Compound; Symmetry; Case; Theory; Remark; Density of states N(E) averaged over approximately E_F ± 0.4 eV [states/eV per atom]
Sc4Ir7Si6; Im-3m; neutral silicon vacancy defect (VSi), calculated in a cell of 34 atoms; DFT (PBEsol); -; 0.516
CoNiSi4; R-3m; neutral cobalt vacancy defect (VCo), calculated in a cell of 24 atoms; DFT (PBE); -; 0.248
TaMo5; P4/mmm; -; optB88-vdW; -; 0.567
KMn2As2; I4/mmm; -; DFT (PBE); doubtful; 0.572